Simulation summary

vdW-DF predicts that cubic RuW2Ta in F-43m, no. 216 has an electronic density of states near the Fermi level (within about 0.2 eV) of 0.831 states/eV per atom.
r2SCAN+SOC predicts that PtMn in Pm-3m (remark: not the ground state) has an electronic density of states near the Fermi level (within about 0.2 eV) of 0.380 states/eV per atom, a largest atomic spin magnetic moment of 4.095 Bohr magnetons and a maximum magnitude of the site-projected orbital moment of 0.065 Bohr magnetons. Experiment gives PtMn (ordered) an ordered moment of 4.3 μB (for Mn, neutron diffraction).
BLYP predicts that tetragonal Al3CuLa in I4mm, no. 107 (constrained to the LaAuAl3 lattice) has an electronic density of states near the Fermi level (within about 0.2 eV) of 0.334 states/eV per atom.
LDA predicts that orthorhombic Cu4AuLi5 in Cmmm, no. 65 has an electronic density of states near the Fermi level (within about 0.2 eV) of 0.307 states/eV per atom.
HSE06 predicts that tetragonal RhIrTi4 in P4/mmm, no. 123 has an electronic density of states near the Fermi level (within about 0.2 eV) of 0.313 states/eV per atom, an arithmetic mean of the Voigt and Reuss shear moduli of 111.5 GPa, a Young's modulus (Voigt–Reuss–Hill average) of 280.5 GPa, a stiffness matrix element C11 of 368.6 GPa, a stiffness matrix element C12 of 109.0 GPa and a stiffness matrix element C13 of 129.3 GPa.
AM05 gives monoclinic In2BNP2 in Cm, no. 8 an electronic density of states near the Fermi level (within about 0.2 eV) of 0.050 states/eV per atom.
optB86b-vdW predicts that orthorhombic In3Pd2TiZr2 in Amm2, no. 38 has an electronic density of states near the Fermi level (within about 0.2 eV) of 0.815 states/eV per atom, a spin polarisation near the Fermi level of 6.20 % and a largest atomic spin magnetic moment of 0.323 Bohr magnetons.
PBEsol predicts that tetragonal Ga4La in I4/mmm, no. 139 has an electronic density of states near the Fermi level (within about 0.2 eV) of 0.373 states/eV per atom, an isotropically averaged Drude plasma energy of 4.986 eV, a ħω_p,ab of 5.631 eV, a bare c-axis plasma frequency ω_p,c of 3.342 eV, a mean ρ_0 × λ over crystal directions of 16.23 10⁻¹⁶ Ω m² and a basal-plane ρλ of 13.29 10⁻¹⁶ Ω m².
r2SCAN gives cubic NbMo in Fd-3m, no. 227 (constrained to the TaNb lattice) an electronic density of states near the Fermi level (within about 0.2 eV) of 0.771 states/eV per atom.
PBEsol gives orthorhombic RuIr in Pmmn, no. 59 an electronic density of states near the Fermi level (within about 0.2 eV) of 0.881 states/eV per atom, an isotropically averaged Drude plasma energy of 9.559 eV and a mean ρ_0 × λ over crystal directions of 4.182 10⁻¹⁶ Ω m².
PBEsol gives rhombohedral Nb4C3 in R3m, no. 160 an electronic density of states near the Fermi level (within about 0.2 eV) of 0.449 states/eV per atom.
PBEsol predicts that orthorhombic CoB in Cmcm, no. 63 has an electronic density of states near the Fermi level (within about 0.2 eV) of 0.350 states/eV per atom, a ⟨v_F⟩ of 3.216 10⁵ m/s, an isotropically averaged Drude plasma energy of 3.681 eV and a mean ρ_0 × λ over crystal directions of 12.98 10⁻¹⁶ Ω m².